Simulation summary

PBE0-D3(BJ)//ωB97X-D3(BJ) predicts that gas-phase dissociative attachment (e + W(CO)2(NH3) → NH3 + W(CO)2⁻) (remark: not checked against measurements) has a thermochemical threshold energy at 0 K of -0.11 eV. r2SCAN+rVV10//rev-vdW-DF2 predicts that the reaction cyclo[CCHCHCHCH]* → cyclo[CCCHCHCH]* + H* on Al-terminated Al3Ti(110) (remark: the same calculation in rev-vdW-DF2 missed its lab check) has an activation barrier from the adsorbed reactant of 1.07 eV. ωB97M(2)//PBE0-D3(BJ) gives the gas-phase reaction TiMe4 + H2S → TiMe3(SH) + CH4 (remark: not checked against measurements) a reaction enthalpy at 298 K of -140.2 kJ/mol. a collision-limit estimate on CCSD(T)//PBE0-D3(BJ) gives the gas-phase reaction TiBr(NMe2)3 → TiBr(NMe2)2 + NMe2 (remark: not checked against measurements) a log10 of an upper bound on the high-pressure rate constant in s⁻¹ (200 °C) of -18.4, a log10 of an upper bound on the high-pressure rate constant in s⁻¹ (300 °C) of -11.6 and a log10 of an upper bound on the high-pressure rate constant in s⁻¹ (400 °C) of -6.8. transition-state theory on RPBE with r2SCAN+rVV10's prefactor predicts that a single Mo adatom at a close-packed step of Mo(110) (remark: the same calculation in r2SCAN+rVV10 missed its lab check on barriers) has a rate per path of hopping along the step's foot (25 °C) of 100 s⁻¹, a rate per path of hopping along the step's foot (100 °C) of 13000 s⁻¹, a rate per path of hopping along the step's foot (250 °C) of 3.1e+06 s⁻¹ and a rate per path of hopping along the step's foot (400 °C) of 6.7e+07 s⁻¹. r2SCAN gives an O atom (bonded to 2 In, 1 Ga and 1 Zn; 2.60 Å from the defect) at interstitial H (charge -1; as a hydroxyl; nearest metals In at 2.7 Å, In at 2.8 Å, In at 2.9 Å, Ga at 2.9 Å and Ga at 2.9 Å) in amorphous In-Ga-Zn-O (In:Ga:Zn = 2:1:1) (remark: such values missed their lab check; a learned potential made the glass; metals trap two of the electrons, and in HSE06 such forms are almost never as stable as charge +1; includes a lasting rearrangement of the glass) a quadrupole coupling C_Q of ¹⁷O of -1.25 MHz and a field-gradient asymmetry η of 0.65. ωB97M-V//ωB97X-D3(BJ) gives the Ge(O)H⁻ + H dissociation channel of electron attachment to an isolated Ge(O)H2 molecule (remark: not checked against measurements) a thermochemical threshold energy at 0 K of 0.68 eV. harmonic transition-state theory on RPBE//rev-vdW-DF2 gives the reaction HI* + O* → OH* + I* on Si-terminated MnP-type RhSi(011) (axes b < a < c) (remark: probably too high; no saddle, as the path falls straight to the products) a log10 of the backward rate constant in s⁻¹ (300 °C, per site at unit coverages) of -6.0. collision theory for hard spheres 5 Å across gives the bimolecular gas-phase insertion step SiH2 + In(CH3)3 → In(SiH2CH3)(CH3)2 (remark: not checked against measurements; no saddle was found, and the real rate may be far lower; may be far slower at low pressure) a log10 of an upper bound on the rate constant in cm³ molecule⁻¹ s⁻¹ (100 °C, high-pressure limit) of -9.4, a log10 of an upper bound on the rate constant in cm³ molecule⁻¹ s⁻¹ (200 °C, high-pressure limit) of -9.3, a log10 of an upper bound on the rate constant in cm³ molecule⁻¹ s⁻¹ (300 °C, high-pressure limit) of -9.3 and a log10 of an upper bound on the rate constant in cm³ molecule⁻¹ s⁻¹ (400 °C, high-pressure limit) of -9.2. ωB97M-V/SMD//B3LYP-D4 gives the second transition state in the aqueous cleavage of the Si-N bond of Si(OSiH3)2(OH)-NHSiH3 (a cluster model of silicon oxynitride) by HF with H3O⁺ (3 further explicit waters, etchant at 1 mol/L, its parts already together, associative path; at this point: Si-N breaks) a Si-N Wiberg bond order (bond to the leaving group) of 0.18, an intrinsic atomic orbital charge on the central Si of 1.95 e and an intrinsic atomic orbital charge on the leaving N of -0.98 e. ωB97M-V/C-PCM//B3LYP-D4 gives the aqueous reaction H2O + H16OSi10 (SMILES O[SiH]1[SiH]2[SiH2][SiH]3[SiH2][SiH]([SiH2]2)[SiH2][SiH]1[SiH2]3) → H16O2Si10 (SMILES O[Si]1(O)[SiH]2[SiH2][SiH]3[SiH2][SiH]([SiH2]2)[SiH2][SiH]1[SiH2]3) + H2 (in pure water, 1 M undissociated molecules, continuum solvation only) (remark: checked against only a few measurements) a Gibbs energy of reaction at 25 °C of -82.5 kJ/mol. r2SCAN predicts that oxygen interstitial in a-InGaZnO4 (charge -2, as an oxide ion, with O bonded to Ga at 1.82 Å, Zn at 1.88 Å, Zn at 1.91 Å) (remark: a learned potential made the glass) has a highest harmonic wavenumber of the defect's atoms, with the host held of 675 cm-1 and a Bader charge of that O of -1.31 e. r2SCAN+rVV10//rev-vdW-DF2 gives the (100) facet of δ-Ni2Si (b < a < c setting), Ni-terminated, with adsorbed CH3O (periodic surface cell of 1.05 square nanometres) (remark: not checked against measurements; the surface itself rearranges) a mean formation energy per adsorbate (8.6 per nm², against CH4(g), H2O(g) and H2(g)) of 0.67 eV and a mean formation energy per adsorbate (9.6 per nm², against CH4(g), H2O(g) and H2(g)) of 0.81 eV. HSE06 gives Mn-doped polar orthorhombic ZrO2 (Pca2₁) with Mn on 9.38% of cation sites and charge-compensating vacancies on 4.69% of O sites (fully relaxed (zero stress), one Zr29Mn3O61 SQS realization, single ferroelectric domain, Voigt axes 1 ∥ long lattice vector and 3 ∥ P counted from fluorite) (remark: not checked against measurements; a more distorted form of the stress-free polar phase is lower) an elastic constant C44 of 65 GPa, an elastic constant C55 of 64 GPa and an elastic constant C66 of 81 GPa. rev-vdW-DF2//r2SCAN+rVV10 gives F2 on suspended monolayer hexagonal BN (coverage 0.74 per nm², reacted: split into F (on N) and F (on B), 1 F-F bond opened) (remark: not checked against measurements; other products may be lower) a reactive adsorption energy from the gas (negative if exothermic) of -1.65 eV. HSE06 + Boltzmann transport with a constant mean free path gives cubic Al12W in Im-3 (r²SCAN geometry) (remark: the same calculation in r2SCAN missed its lab check) an apparent carrier density from the size of the mean Hall coefficient at 295 K of 0.908 ×10²² cm⁻³ and a Hall mobility at 295 K per nm of mean free path of 2.88 cm²/(V s). HSE06 gives an O vacancy in amorphous In-Zn oxide (In:Zn = 5:1) (174-atom sample no. 7, Fermi level at the conduction band minimum, against ½O2) (remark: a learned potential made the glass; not checked against measurements) a formation energy at the most stable site (charge 0) of 2.55 eV. transition-state theory on r2SCAN+rVV10 gives a single Ru adatom on Cu(111) with both in-plane lattice constants reduced by 1.5% (remark: not checked against measurements; only a scale, as the barrier is under 3 kT) a rate per path of hopping in the easiest direction (25 °C) of 1e+12 s⁻¹, a rate per path of hopping in the easiest direction (100 °C) of 1.1e+12 s⁻¹, a rate per path of hopping in the easiest direction (250 °C) of 1.3e+12 s⁻¹ and a rate per path of hopping in the easiest direction (400 °C) of 1.4e+12 s⁻¹. rev-vdW-DF2 gives a stack of MoS2, MoS2 and WS2 (bottom to top) in AbA BcB CaC stacking (anion positions in capital letters, lowest plane first, strained to remove the lattice mismatch) (remark: not checked against measurements) a spacing between the facing atomic planes of layers 1 and 2 (from the bottom) of 3.017 Å and a spacing between the facing atomic planes of layers 2 and 3 (from the bottom) of 3.038 Å. optB88-vdW//rev-vdW-DF2 gives CH3NC adsorbed on the Ni (111) facet (remark: the same calculation in rev-vdW-DF2 missed its lab check) a formation energy (against CH4(g), NH3(g) and H2(g)) of 2.14 eV. PBEsol ΔSCF on r2SCAN+rVV10 geometries gives a surface O atom (bonded to H and Zr, and to Si of the adsorbate; donating an H bond to Cl; 0.5 Å above the adsorbate-free surface's top heavy atom) beside reacted SiMe3Cl (split into C3H9Si (on O) and Cl (on Zr)) on hydroxylated m-ZrO2(-111) at a bridging OH coverage of 4.5 nm⁻² (adsorbate coverage of 0.75 per nm²) (remark: its lab check passed, but had no case like this; other products may be lower) a core-level O 1s binding energy (from the vacuum level of the adsorbate-free surface, calibrated to one measured line) of 537.15 eV and a core-level O 1s binding-energy shift (relative to the substrate's own line) of 2.32 eV. DD-RSH-CAM predicts that H on O's site in ferroelectric LiTaO3 in R3c (remark: a further charge may be stable; this method missed its lab check) has a highest stable charge of 1 e and a lowest stable charge of 0.00 e. r2SCAN-D4/SMD//B3LYP-D4 predicts that H2SO4-assisted hydrolysis of the Si–O bond in Si(OSiH3)2(CH3)-OSiH3 (a low-k organosilicate cluster model) in aqueous solution (reactants plus 3 explicit H2O, preformed etchant complex conc. 1 M, associative mechanism) (remark: this method missed its lab check; in ωB97M-V/SMD it lies below a neighboring minimum, so is no barrier from that side) has a Gibbs energy of the first transition state relative to the separated reactants (Si-O forms and 2 H transfers, 25 °C) of 81.3 kJ/mol. PBEsol on HSE06 geometries gives a native C interstitial paired with an O interstitial defect in 4H-CSi (4H polytype, charge +1, spin 1/2, about Cs symmetry, nucleus: O with 1 C at 1.46 Å and 2 Si at 1.67 to 1.74 Å, part of the defect, 2.18 Å from the atom with the most spin) an isotropic ¹⁷O hyperfine coupling a of 2.36 MHz, an axial ¹⁷O hyperfine coupling b (A∥ = a + 2b) of -0.26 MHz, a quadrupole coupling eQVzz/h of ¹⁷O of 6.88 MHz and a net spin on the atom (in its Voronoi cell) of 0.006 electrons. r2SCAN+rVV10 gives an unsupported 8-cation-layer HfO2 (110) slab cleaved from the monoclinic P21/c phase (H2O coverage of 1 per 38 Å² on each side) (remark: not checked against measurements) a surface stress along the cell's 5.25 Å edge (positive if tensile) of -1.95 N/m, a surface stress perpendicular to the cell's 5.25 Å edge (positive if tensile) of 0.48 N/m and a magnitude of the shear surface stress along the cell's 5.25 Å edge of 0.25 N/m. ωB97M-V//ωB97X-D3(BJ) predicts that gaseous OsH⁻ (triplet, anion of: osmium monohydride) (remark: the singlet is spin-contaminated, so the true gap is probably about twice this; a ground state's spin is unsure) has an electronic energy of the singlet relative to the triplet of 0.44 eV. r2SCAN+rVV10 with PBEsol's Born charges and ε∞ predicts that anatase TiO2 (stress-free, space group I41/amd, the ideal anatase cell's axes a ≤ b, single domain at 0 K and fixed strain) (remark: this method missed its lab check) has a permittivity between fields of ±1 MV/cm (along b) of 57.3, a polarization induced by 1 MV/cm (along b) of 4.98 μC/cm² and an energy density stored at 1 MV/cm (along b) of 2.48 J/cm³. ωB97M-V//ωB97X-D3(BJ) predicts that the gas-phase dissociative ionization e⁻ + BMe2(O2CH) → BMe(O2CH)⁺ + CH3 + 2 e⁻ (remark: not checked against measurements) has a thermochemical threshold energy at 0 K of 10.52 eV. r2SCAN-D4//PBE0-D3(BJ) predicts that the gas-phase reaction Zn(NEt2)2 + HF → ZnF(NEt2) + HNEt2 (remark: not checked against measurements) has a reaction enthalpy at 298 K of -50.7 kJ/mol. RPBE//rev-vdW-DF2 predicts that the decomposition of chemisorbed or physisorbed CH2NH to surface-bound CH2N and H on Co/Si-terminated CoSi(100) has an activation barrier from the adsorbed reactant of 1.44 eV and an energy of the transition state relative to the gas-phase reactant of 0.21 eV. r2SCAN+rVV10//rev-vdW-DF2 gives the reaction Ru(Cp)* → Ru(cyclo[CCHCHCHCH])* + H* on Ru(0001) precovered with 3.9 CN per nm² (periodic surface cell of 1.02 square nanometres) (remark: the same calculation in rev-vdW-DF2 missed its lab check on clean surfaces' barriers) an activation barrier from the adsorbed reactant of 1.05 eV and a reverse activation barrier from the separately adsorbed products of 0.96 eV. r2SCAN predicts that one extra Al atom in amorphous SiC:H containing 42% H (charge state q = +1, lowest-energy site per supercell, averaged over supercells) (remark: the glass is a bond-switching model) has a net spin moment of 0 μB.